Calculated properties

A hydrogen interstitial (H(i)) in Sr2(CN2)Cl2 (C2/m, #12) (in the growth regime where the defect forms most readily) was studied in r²SCAN with HSE06 band edges, where its E_f(q = +1, EF = E_VBM) equals -0.85 eV, its E_f(q = 0, EF = E_VBM) equals 2.80 eV and its E_f(q = -1, EF = E_VBM) equals 5.29 eV.
Within r2SCAN meta-GGA, the (010) face of Ca2ZrSi4O12 (P21/m, #11) (top layer half a layer of CaO2, then Si2O) is found to have a γ_surf of 1.63 J/m^2.
The (100) face of C22H34Co2N2O20 (P-1, #2) (top layer O (out of CO), then half a layer of H, O, CO, half a layer of H, H, C (out of CO) and C) was studied in r²SCAN+rVV10, where its magnetization integrated within the sphere around each topmost Co atom equals 2.58 μB.
Within r2SCAN meta-GGA, arsenic incorporated on the nitrogen sublattice complexed with phosphorus incorporated on the nitrogen sublattice (AsN–PN) in wurtzite GaN is found to have a (+/2+) double donor level above the valence band of 0.34 eV and a (0/+) donor level above the valence band of 0.59 eV.
B on In's site in MgZrIrIn (F-43m) (in the growth that favours it most) was studied in r²SCAN with HSE06 band edges, where its E_f(q = 0, EF = E_VBM) equals 2.60 eV, its E_f(q = -1, EF = E_VBM) equals 3.52 eV and its E_f(q = -2, EF = E_VBM) equals 4.79 eV.
Within r²SCAN with HSE06 band edges, Pb on Bi's site in Rb2Bi2(SeO3)3F2 (Cm) (site 2a at 0.71 0 0.18) is found to have a number of unpaired electrons in the +1 charge state of 0.00, a number of unpaired electrons in the 0 charge state of 1 and a number of unpaired electrons in the -1 charge state of 0.00.
Within r2SCAN meta-GGA, Mo5As4 (I4/m) is found to have an average volume per atom of 16.9 Å³/atom.
Nitrogen incorporated on the oxygen sublattice complexed with a hydrogen interstitial (N(O)–H(i)) in monoclinic HfO2 was studied in PBE0, where its (0/2+) transition level above the valence band equals 1.96 eV and its (2−/0) transition level above the valence band equals 4.97 eV.